Computed values

| Compound | Symmetry | Method | Result |
|---|---|---|---|
| NiPd2Sn | P4/mmm | PET-OMAD-S (machine-learned potential) | shear modulus (Hill average) 66.11 GPa; Young's modulus (Hill average) 175.4 GPa; highest zone-centre vibration of the computed cell 242.3 cm⁻¹; energy of mixing from Pd3Sn and Ni3Sn in the Pm-3m structure 38.96 meV/atom; Poisson's ratio (Hill average) 0.326; longitudinal speed of sound in a polycrystal 4.818 km/s |
| AgSbS | C2/m | revTPSS | volume 23 Å³ per atom |